Computed values

Task: estimate the r²SCAN result for a substitutional C impurity at the Al site in wurtzite AlN (net spin 0 μB at charge -1 and 1 μB at charge -2, in a metastable form at charge -1) (remark: it has rearranged away from the named sites; one charge is never the lowest (negative U); such values missed their lab check).
Answer: relaxation energy (charge -1, from the geometry of charge -2) 1.50 eV

Task: estimate the r²SCAN result for a substitutional C impurity at the O site complexed with a vacancy on the O sublattice in β-Ga2O3 (space group C2/m, No. 12) (on the O site with 4 Ga neighbours at a mean 2.01 Å and the O site with 3 Ga neighbours at a mean 1.87 Å, net spin 0 μB at charge +2 and 1 μB at charge +1, in a metastable form at charge +1) (remark: one charge is never the lowest (negative U); such values missed their lab check).
Answer: relaxation energy (charge +2, from the geometry of charge +1) 2.06 eV

Task: estimate the HISS result for Sn on Ga's site next to a vacancy of Ga in InGaZnO4 (space group P2/m) (with its cations ordered, net spin 2 μB at charge 0 and 1 μB at charge -1) (remark: one charge is never the lowest (negative U); the spin is unsure; such values missed their lab check).
Answer: relaxation energy (charge 0, from the geometry of charge -1) 1.18 eV, Huang Rhys factor (charge 0, from the geometry of charge -1) 41, effective phonon energy (charge 0, along the 0/-1 configuration coordinate) 25 meV, relaxation energy (charge -1, from the geometry of charge 0) 1.44 eV, Huang Rhys factor (charge -1, from the geometry of charge 0) 44 and effective phonon energy (charge -1, along the 0/-1 configuration coordinate) 30 meV

Q: What does r²SCAN give for a substitutional Au impurity at the Zr site in baddeleyite (ZrO2) (net spin 1 μB at charge -4 and 0 μB at charge -5) (remark: it has rearranged away from the named sites; one charge is never the lowest (negative U); an unsure charge correction; such values missed their lab check)?
A: The relaxation energy (charge -4, from the geometry of charge -5) is 1.07 eV, the Huang Rhys factor (charge -4, from the geometry of charge -5) is 50, the effective phonon energy (charge -4, along the -4/-5 configuration coordinate) is 17 meV, the relaxation energy (charge -5, from the geometry of charge -4) is 1.33 eV, the Huang Rhys factor (charge -5, from the geometry of charge -4) is 52 and the effective phonon energy (charge -5, along the -4/-5 configuration coordinate) is 22 meV.

Task: estimate the HSE06 result for a substitutional B impurity at the C site complexed with a substitutional Mg impurity at the Si site in 4H-SiC (on the hexagonal site of C and the hexagonal site of Si, net spin 0 μB at charge +3 and 1 μB at charge +2, in a metastable form at charge +2) (remark: it has rearranged away from the named sites; the same atoms are lower as another defect; one charge is never the lowest (negative U); such values missed their lab check).
Answer: relaxation energy (charge +3, from the geometry of charge +2) 0.51 eV, Huang Rhys factor (charge +3, from the geometry of charge +2) 9.9, effective phonon energy (charge +3, along the +3/+2 configuration coordinate) 46 meV, relaxation energy (charge +2, from the geometry of charge +3) 0.48 eV, Huang Rhys factor (charge +2, from the geometry of charge +3) 9.4 and effective phonon energy (charge +2, along the +3/+2 configuration coordinate) 46 meV

Task: estimate the DD-r2SCAN result for Au on Hf's site in HfZrO4 (space group Pc) (net spin 0 μB at charge +1 and 1 μB at charge 0) (remark: such values missed their lab check).
Answer: relaxation energy (charge +1, from the geometry of charge 0) 1.43 eV, Huang Rhys factor (charge +1, from the geometry of charge 0) 38, effective phonon energy (charge +1, along the +1/0 configuration coordinate) 33 meV, relaxation energy (charge 0, from the geometry of charge +1) 1.74 eV, Huang Rhys factor (charge 0, from the geometry of charge +1) 61 and effective phonon energy (charge 0, along the +1/0 configuration coordinate) 25 meV

Q: What does HISS give for Ca on Ga's site next to P on N's site in wurtzite GaN (space group P63mc) (net spin 1 μB at charge 0 and 0 μB at charge -1) (remark: the pair isn't bound at some charges; such values missed their lab check)?
A: The relaxation energy (charge 0, from the geometry of charge -1) is 0.59 eV, the Huang Rhys factor (charge 0, from the geometry of charge -1) is 17, the effective phonon energy (charge 0, along the 0/-1 configuration coordinate) is 29 meV, the relaxation energy (charge -1, from the geometry of charge 0) is 0.62 eV, the Huang Rhys factor (charge -1, from the geometry of charge 0) is 18 and the effective phonon energy (charge -1, along the 0/-1 configuration coordinate) is 29 meV.

Q: What does HSE06 give for Al on Hf's site in HfO2 (space group Pca21) (net spin 1 μB at charge 0 and 0 μB at charge -1) (remark: the same atoms are lower as another defect; from an extrapolated curve; such values missed their lab check)?
A: The relaxation energy (charge 0, from the geometry of charge -1) is 1.26 eV and the Huang Rhys factor (charge 0, from the geometry of charge -1) is 40.